Simulation summary

ordered Ge0.25Si0.75O2 (P312) / rigid-ion Morse (force field) / energy difference ΔE with respect to the P3 ordered configuration: -0.058 meV per atom